## intermetallic MoPt₂Cu in Pmmm
r2SCAN meta-GGA results
density of states at the Fermi energy: 0.55 per eV per atom

## bismuth tin telluride BiSn₅Te₄ in I4/mmm
r2SCAN+rVV10 results
density of states at the Fermi energy: 0.21 per eV per atom

## intermetallic La₂YIn in P4/mmm
r2SCAN meta-GGA results
density of states at the Fermi energy: 0.98 per eV per atom

## iron rhodium germanide Fe₂Rh₅Ge in Pbam
r2SCAN meta-GGA results
density of states at the Fermi energy: 0.41 per eV per atom

## copper aluminum silicide Cu₅AlSi₂ in Pbam
r2SCAN meta-GGA results
density of states at the Fermi energy: 0.26 per eV per atom

## intermetallic ScGa₇ in Fm3̄m
r2SCAN meta-GGA results
density of states at the Fermi energy: 0.53 per eV per atom

## rubidium lead neptunium selenide Rb₃Pb₂NpSe₆ in C2/m
r2SCAN+rVV10 results
density of states at the Fermi energy: 0.31 per eV per atom

## intermetallic Ti₂IrZn in Cmcm
r2SCAN meta-GGA results
density of states at the Fermi energy: 0.80 per eV per atom

## intermetallic LaSc₃Co in Pm3̄m
r2SCAN meta-GGA results
density of states at the Fermi energy: 0.98 per eV per atom

## intermetallic Ca₂LaZn₄ in Immm
r2SCAN meta-GGA results
density of states at the Fermi energy: 0.74 per eV per atom

## intermetallic Ba₂AgAu in P2₁/m
r2SCAN meta-GGA results
density of states at the Fermi energy: 0.63 per eV per atom

## NiPTe in Pbcn
r2SCAN+rVV10 results
density of states at the Fermi energy: 0.27 per eV per atom

## intermetallic LiMg₂Pt₅ in I4/mmm
r2SCAN meta-GGA results
density of states at the Fermi energy: 0.56 per eV per atom

## intermetallic Ca₂PtCu₂ in Immm
r2SCAN meta-GGA results
density of states at the Fermi energy: 0.45 per eV per atom

## niobium tin telluride Nb₆SnTe in Pm3̄
r2SCAN meta-GGA results
density of states at the Fermi energy: 0.32 per eV per atom

## scandium zirconium titanium phosphide ScZrTi₂P₂ in I4mm
r2SCAN meta-GGA results
density of states at the Fermi energy: 0.57 per eV per atom

## zirconium nickel arsenide Zr₂Ni₂As₃ in C2/m
r2SCAN meta-GGA results
density of states at the Fermi energy: 0.45 per eV per atom

## intermetallic Mn₆RuRh in P4/mmm
r2SCAN meta-GGA results
density of states at the Fermi energy: 0.44 per eV per atom

## intermetallic RhZn₂ in Fddd
r2SCAN meta-GGA results
density of states at the Fermi energy: 0.39 per eV per atom

## Cu₂(SeH)Se in C2/m
r2SCAN+rVV10 results
density of states at the Fermi energy: 0.46 per eV per atom

## intermetallic ScRhIrGa in Pmmm
r2SCAN meta-GGA results
density of states at the Fermi energy: 0.13 per eV per atom

## VNi6Ir2 in C2/m
r2SCAN meta-GGA results
density of states at the Fermi energy: 0.86 per eV per atom

## Ta3NbFe2 in P4/mmm
r2SCAN meta-GGA results
density of states at the Fermi energy: 0.69 per eV per atom

## Zr3SbS8 in R-3m
r2SCAN+rVV10 results
density of states at the Fermi energy: 0.15 per eV per atom

## Sc4Ti2Ge3N3 in C2/c
r2SCAN meta-GGA results
density of states at the Fermi energy: 0.31 per eV per atom

## lanthanum indium oxide La₅In₃O in I4/mcm
r2SCAN meta-GGA results
density of states at the Fermi energy: 0.50 per eV per atom

## intermetallic NiPt₅Ga₂ in Pbam
r2SCAN meta-GGA results
density of states at the Fermi energy: 0.45 per eV per atom

## intermetallic Li₃Ga₂ in R3̄m
r2SCAN meta-GGA results
density of states at the Fermi energy: 0.18 per eV per atom

## CePd2Al3 in P6/mmm
r2SCAN meta-GGA results
density of states at the Fermi energy: 0.59 per eV per atom

## intermetallic YAuBi₂ in I4/mmm
r2SCAN+rVV10 results
density of states at the Fermi energy: 0.38 per eV per atom

## Sc4SiSe3 in P2/c
r2SCAN meta-GGA results
density of states at the Fermi energy: 0.39 per eV per atom

## intermetallic Mg₃Ga₄Al₄ in Immm
r2SCAN meta-GGA results
density of states at the Fermi energy: 0.31 per eV per atom